Simulation summary

| formula | symmetry | system | measured | theory | mean LTC at 300 K (phonon Boltzmann equation, machine-learned force field) [W/m-K] | lattice thermal conductivity along the most conductive direction at 300 K from the Boltzmann transport equation with a machine-learned potential [W/m-K] | min. principal κ_L (300 K, BTE, MLIP) [W/m-K] | anisotropy factor κ_lat(max)/κ_lat(min) at T = 300 K from the BTE with MLIP force constants | Tr(κ_L)/3 of the isotope-pure crystal at 300 K from the phonon Boltzmann equation with an ML interatomic potential [W/m-K] | MLIP-predicted mean relative line width of the phonon modes at 300 K from the Peierls-Boltzmann equation [%] |
|---|---|---|---|---|---|---|---|---|---|---|
| BiScO4 | Cmmm | temperature: 300 | - | Boltzmann equation in PET-MAD, on a structure that the potential relaxed and DFT didn't | 21.63 | 30.70 | 14.23 | 2.16 | 21.64 | 1.3 |
| SrZnF4 | I41/a | temperature: 300 | - | Boltzmann equation in PET-MAD (on a structure that the potential relaxed and DFT didn't) | 1.50 | 1.70 | 1.20 | 1.32 | 1.50 | 7.5 |
| Ba2P7Br | P21/m | temperature: 300 | - | Boltzmann equation in PET-MAD, on a structure that the potential relaxed and DFT didn't | 0.56 | 0.60 | 0.52 | 1.14 | 0.56 | 4.4 |
| KSb | I4_1/a | temperature: 300 | - | Boltzmann equation in PET-MAD, on a structure that the potential relaxed and DFT didn't | 0.51 | 0.62 | 0.46 | 1.34 | 0.51 | 4.0 |
| monoclinic ZrO2 | P21/c | temperature: 300, grain: 20 | thermal conductivity 7.1 W/(m K) (monoclinic, ceramic, 298 K) | Boltzmann equation in PET-MAD, on a structure that the potential relaxed and DFT didn't | 10.04 | 10.90 | 8.64 | 1.26 | 10.14 | 1.6 |
| Na2SrHfO4 | P2/c | temperature: 300 | - | Boltzmann equation in PET-MAD, on a structure that the potential relaxed and DFT didn't | 4.58 | 5.22 | 4.08 | 1.28 | 4.59 | 2.2 |
| dimagnesium titanate | R3m | temperature: 300 | - | Boltzmann equation in PET-MAD, on a structure that the potential relaxed and DFT didn't | 15.18 | 15.85 | 14.84 | 1.07 | 15.39 | 1.1 |
| PbMgGe2O6 | C2/c | temperature: 300 | - | Boltzmann equation in PET-MAD, on a structure that the potential relaxed and DFT didn't | 2.88 | 3.22 | 2.60 | 1.24 | 2.89 | 2.6 |
| PbZrO4 | P2/c | temperature: 300 | - | Boltzmann equation in PET-OMAD (on a structure that the potential relaxed and DFT didn't) | 6.70 | 7.90 | 5.10 | 1.54 | 6.70 | 2.1 |
| RbSbO3 | Fd-3m | temperature: 300 | - | Boltzmann equation in PET-MAD, on a structure that the potential relaxed and DFT didn't | 2.37 | 2.37 | 2.37 | 1.00 | 2.38 | 5.8 |
| RbPN2 | Cmce | temperature: 300 | - | Boltzmann equation in PET-MAD, on a structure that the potential relaxed and DFT didn't | 6.59 | 10.55 | 1.73 | 6.08 | 6.62 | 1.5 |
| Rb2NaSbO3 | P2_13 | temperature: 300 | - | Boltzmann equation in PET-MAD, on a structure that the potential relaxed and DFT didn't | 0.74 | 0.74 | 0.74 | 1.00 | 0.74 | 7.0 |
| anticotunnite sodium monosulfide | - | temperature: 300 | - | Boltzmann equation in PET-MAD (on a structure that the potential relaxed and DFT didn't) | 1.40 | 1.50 | 1.30 | 1.15 | 1.40 | 6.1 |
| NaSr2AuO4 | P4/mmm | temperature: 300 | - | Boltzmann equation in PET-MAD (on a structure that the potential relaxed and DFT didn't) | 4.10 | 4.30 | 4.00 | 1.07 | 4.10 | 4.0 |
| cadmium hafnate | R3c | temperature: 300 | - | Boltzmann equation in PET-MAD, on a structure that the potential relaxed and DFT didn't | 5.20 | 5.42 | 4.74 | 1.14 | 5.23 | 2.9 |
| LiCu2VS4 | P-42m | temperature: 300 | - | Boltzmann equation in PET-MAD, on a structure that the potential relaxed and DFT didn't | 5.49 | 7.30 | 1.86 | 3.91 | 5.53 | 2.9 |
| K3RhF6 | R-3 | temperature: 300 | - | Boltzmann equation in PET-MAD, on a structure that the potential relaxed and DFT didn't | 1.19 | 1.25 | 1.09 | 1.15 | 1.19 | 5.9 |
| LiP2 | C2/m | temperature: 300 | - | Boltzmann equation in PET-MAD, on a structure that the potential relaxed and DFT didn't | 4.20 | 8.78 | 1.75 | 5.02 | 4.22 | 5.2 |
| BaGa2Se4 | Cccm | temperature: 300 | - | Boltzmann equation in PET-MAD, on a structure that the potential relaxed and DFT didn't | 2.21 | 3.70 | 1.39 | 2.67 | 2.25 | 1.7 |
| LuCo3O6 | C2/m | temperature: 300 | - | Boltzmann equation in PET-MAD, on a structure that the potential relaxed and DFT didn't | 25.42 | 36.70 | 9.50 | 3.86 | 25.44 | 0.7 |
| half-Heusler TiPtGe | - | temperature: 300 | - | Boltzmann equation in PET-OMAD (on a structure that the potential relaxed and DFT didn't) | 21.90 | 21.90 | 21.9 | 1.00 | 22.50 | 0.5 |
| NaAlSiP2 | P3m1 | temperature: 300 | - | Boltzmann equation in PET-MAD, on a structure that the potential relaxed and DFT didn't | 7.39 | 10.09 | 1.97 | 5.12 | 7.41 | 1.2 |
| Be2PtSe3 | P-4m2 | temperature: 300 | - | Boltzmann equation in PET-MAD, on a structure that the potential relaxed and DFT didn't | 23.51 | 31.36 | 7.81 | 4.02 | 28.18 | 0.3 |
| LuScAl2O6 | P2_1/m | temperature: 300 | - | Boltzmann equation in PET-MAD, on a structure that the potential relaxed and DFT didn't | 7.75 | 8.30 | 6.67 | 1.24 | 7.76 | 1.4 |